First-principles data

harmonic transition-state theory on optB88-vdW//rev-vdW-DF2 predicts that the surface dissociation step AlH(CH$_{3}$)$_{2}$* + * → Al(CH$_{3}$)$_{2}$* + H* on Al/Ir-terminated IrAl(110) (remark: the same calculation in rev-vdW-DF2 missed its lab check on barriers; it probably has a faster way to split) has a log10 of the reverse reaction rate per site in s⁻¹ at unit coverages and 300 °C of 11.8 and a log10 of the probability of reaction per surface impingement from the gas at 300 °C of 0.0.
harmonic transition-state theory on optB88-vdW//rev-vdW-DF2 gives the reaction of adsorbed SiCl with adsorbed H to form adsorbed HCl and adsorbed Si on Ni-terminated δ-Ni$_{2}$Si(100) (unit cell with b < a < c) (remark: the same calculation in rev-vdW-DF2 missed its lab check on barriers; the surface itself rearranges) a log10 of the reverse reaction rate per site in s⁻¹ at unit coverages and 300 °C of 9.1.
harmonic transition-state theory on optB88-vdW//rev-vdW-DF2 gives the decomposition of the NH adsorbate to H and N adatoms on silicon-terminated CoSi$_{2}$(111) (remark: the same calculation in rev-vdW-DF2 missed its lab check on barriers; the surface itself rearranges) a log10 of the reverse reaction rate per site in s⁻¹ at unit coverages and 300 °C of 4.1.
harmonic transition-state theory on optB88-vdW//rev-vdW-DF2 gives the elementary reaction Ta(CH$_{3}$)$_{3}$(NH$_{2}$)Cl$_{2}$* + H* → Ta(CH$_{3}$)$_{2}$(NH$_{2}$)Cl$_{2}$* + CH$_{4}$* on ε-TaN(10$\bar{1}$1) with N termination (remark: the same calculation in rev-vdW-DF2 missed its lab check on barriers; the barrier may be far too high, as the path may not begin at the reactant's lowest pose; the path may not begin at the reactant's pose) a log10 of the reverse reaction rate per site in s⁻¹ at unit coverages and 300 °C of -16.0.
harmonic transition-state theory on optB88-vdW//rev-vdW-DF2 predicts that CHNH* → CH* + NH* on Si-terminated TaSi$_{2}$(10$\bar{1}$2) (remark: the same calculation in rev-vdW-DF2 missed its lab check on barriers; the surface itself rearranges) has a log10 of the reverse reaction rate per site in s⁻¹ at unit coverages and 300 °C of -3.1.
harmonic transition-state theory on RPBE//rev-vdW-DF2 predicts that the formation of HI* and Zn* from ZnI* and H* on Cu(111) (remark: only an estimate, as no saddle converged) has a log10 of the reverse reaction rate per site in s⁻¹ at unit coverages and 300 °C of 12.5.
harmonic transition-state theory on RPBE//rev-vdW-DF2 predicts that dissociation of adsorbed Si$_{2}$H$_{6}$ into 2 adsorbed SiH$_{3}$ on Mo(110) at a Br precoverage of 3.6 nm⁻² (cell cross-section 1.12 nm^2) (remark: an adsorbed state may be short-lived; only an estimate, as no saddle converged; further bonds break past the saddle) has a log10 of the reverse reaction rate per site in s⁻¹ at unit coverages and 300 °C of -6.0.
harmonic transition-state theory on optB88-vdW//rev-vdW-DF2 gives *Si$_{2}$H$_{6}$ + *Br → *SiH$_{3}$SiH$_{2}$ + *HBr on MoSi$_{2}$(10$\bar{1}$1) (hexagonal, Si-terminated) (remark: the same calculation in rev-vdW-DF2 missed its lab check on barriers; a bond is so stretched that an adsorbate may be little more than its pieces) a log10 of the reverse reaction rate per site in s⁻¹ at unit coverages and 300 °C of 4.5.
harmonic transition-state theory on optB88-vdW//rev-vdW-DF2 gives the reaction step from IrCl3* and Si(CH3)3* to IrCl2* and SiCl(CH3)3* on the Ir(111) facet (remark: the same calculation in rev-vdW-DF2 missed its lab check on barriers; a bond is so stretched that an adsorbate may be little more than its pieces) a log10 of the reverse reaction rate per site in s⁻¹ at unit coverages and 300 °C of 2.0.
harmonic transition-state theory on r2SCAN+rVV10//rev-vdW-DF2 gives the surface reaction Ta(CH3)3Cl2* + AlCl3* ⟶ Ta(CH3)3Cl* + AlCl4* on the Al-terminated Al3Ta(110) slab (remark: the same calculation in rev-vdW-DF2 missed its lab check on barriers; the barrier may be too low, as DFT didn't follow the whole path) a log10 of the reverse reaction rate per site in s⁻¹ at unit coverages and 300 °C of -5.1.
harmonic transition-state theory on optB88-vdW//rev-vdW-DF2 predicts that the surface reaction Si$_{2}$H$_{6}$(ads) + Cl(ads) → SiH$_{3}$SiH$_{2}$(ads) + HCl(ads) on Si-terminated IrSi(011) (lattice parameters b < a < c) (remark: the same calculation in rev-vdW-DF2 missed its lab check on barriers; an adsorbate has partly split) has a log10 of the reverse reaction rate per site in s⁻¹ at unit coverages and 300 °C of -1.4.
harmonic transition-state theory on RPBE//rev-vdW-DF2 gives the surface dissociation step RhH(PF$_{3}$)$_{4}$* + * → Rh(PF$_{3}$)$_{4}$* + H* on Al/Rh-terminated RhAl(110) (remark: further bonds break past the saddle) a log10 of the reverse reaction rate per site in s⁻¹ at unit coverages and 300 °C of 5.4 and a log10 of the probability of reaction per surface impingement from the gas at 300 °C of -15.4.